Compound  Space group  Method  Volume per atom [Å³/atom]
GeSi5  Pmma  r²SCAN  20.6